Simulation summary

Task: estimate the MACE-MPA-0+D3(BJ) (machine-learned potential) result for Sr6Pb2SO in Fm-3m (remark: doubtful: the cell and its end members may not have kept one structure).
Answer: energy of mixing from Sr3PbO and Sr3PbS in the Pm-3m structure 15.97 meV/atom